First-principles data

[transition-state theory on r2SCAN on r2SCAN+rVV10 geometries] GeSe2 in non-crystalline form, one HF molecule (remark: not checked against measurements; a learned potential made the glass; uncertain by an order of magnitude or more; a real film may be far more permeable; in some cells a lower path may be missing, or what the saddle joins is unconfirmed, or the top is approximate, as no saddle converged): log10 P (P in mol m⁻¹ s⁻¹ Pa⁻¹, dilute gas, 200 °C, median of 5 cells) = -16.3, log10 P (P in mol m⁻¹ s⁻¹ Pa⁻¹, dilute gas, 400 °C, median of 5 cells) = -15.9
[DFT-HSE06] diamond cubic silicon, Al on a lattice site neighboring Au on a lattice site (Al_Si–Au_Si), lowest-energy structure taken separately for each charge (remark: the spin is unsure): V_rel (q = 0) = 7.9 Å^3, dE_f/dε for biaxial strain in the (001) plane, tension positive, q = 0 = -61 meV/%, strain derivative of the defect formation energy for uniaxial stress along [110] (tensile strain positive), charge state 0, minimum over defect orientations = -65 meV/%, strain sensitivity of the defect formation energy under [110] uniaxial tensile stress, signed maximum over orientations (q = 0) = 8 meV/%
[DFT-r2SCAN] amorphous InGaZnO4 (cooled at 270 K/ps), Zn atom (bonded to 5 O; 2.52 Å from the defect) at two interstitial H from a split H2 (charge 0; as one H on metal and a hydroxyl; the metals nearest to either H are Zn at 1.7 Å, In at 2.1 Å, Zn at 2.5 Å, Zn at 2.5 Å and In at 2.7 Å) (remark: such values missed their lab check; a learned potential made the glass): ⁶⁷Zn quadrupole coupling C_Q (eQV_zz/h) = 22.8 MHz, EFG tensor asymmetry = 0.78
[DFT-r2SCAN] diffusion of fluorine in bulk copper (remark: this method missed its lab check): migration barrier of the F_Cu–V_Cu complex = 1.04 eV, hopping barrier of interstitial F = 0.21 eV